amorphous InGaZnO4, O atom (bonded to 2 In, 1 Ga and 1 Zn; 3.70 Å from the defect) at an O vacancy (charge +2; the missing O was bonded to 2 In and 1 Ga; nearest metals In at 2.3 Å, Ga at 2.9 Å, In at 3.0 Å, Ga at 3.7 Å and Ga at 3.8 Å); HSE06 on r2SCAN geometries (remark: such values missed their lab check; a learned potential made the glass; the sign means little, as η is near 1); electric quadrupole coupling constant C_Q of the O-17 nucleus 2.72 MHz
amorphous mixed oxide of indium, gallium and zinc in the atomic proportions 1:3:2, O atom (bonded to 1 In, 1 Ga and 1 Zn; 3.69 Å from the defect) at interstitial H (charge -1; as a hydroxyl; nearest metals Zn at 2.2 Å, Ga at 2.5 Å, Ga at 2.7 Å, In at 2.8 Å and Ga at 3.0 Å); r2SCAN (remark: such values missed their lab check; a learned potential made the glass; it may ionize in a larger cell; metals trap two of the electrons, and in HSE06 such forms are almost never as stable as charge +1; includes a lasting rearrangement of the glass); electric quadrupole coupling constant C_Q of the O-17 nucleus 2.51 MHz; electric-field-gradient (EFG) asymmetry η 0.76
Ga₂O₃ in the amorphous phase, O atom (bonded to 3 Ga; 2.50 Å from the defect) (the lower in coupling of 2 such) at interstitial H (charge -1; as H on metal; nearest metals Ga at 1.5 Å, Ga at 1.9 Å, Ga at 2.9 Å, Ga at 3.2 Å and Ga at 3.3 Å); r2SCAN (remark: such values missed their lab check; a learned potential made the glass; usually not the lowest form at this charge); electric quadrupole coupling constant C_Q of the O-17 nucleus 5.85 MHz; electric-field-gradient (EFG) asymmetry η 0.47
amorphous GaZnO_x (Ga/Zn = 1/1), O atom (bonded to 1 Ga and 2 Zn; 3.45 Å from the defect) at an O vacancy holding one H (charge +1; as H on metal; the missing O was bonded to 2 Ga and 2 Zn; nearest metals Ga at 1.8 Å, Zn at 2.0 Å, Ga at 2.5 Å, Zn at 2.7 Å and Zn at 2.9 Å); r2SCAN (remark: such values missed their lab check; a learned potential made the glass); electric quadrupole coupling constant C_Q of the O-17 nucleus 4.78 MHz; electric-field-gradient (EFG) asymmetry η 0.27